Calculated properties

1. thermal ALD of Pt on Pt(111) from Pt(CH3)2(cod), then N2O, doses: 10 Pa for 2 s then 100 Pa for 10 s, with 5 s purges, cod: 1,5-cyclooctadiene: a mean-field microkinetic model on rev-vdW-DF2 (worse than guessing on published processes) (remark: this model missed its lab check; the precursor already loosens a ligand as it lands; the model has no sink for the precursor's carbon, so any that stays limits growth; self-limited growth) net GPC (Pt, 400 °C) 2.4 atoms/nm²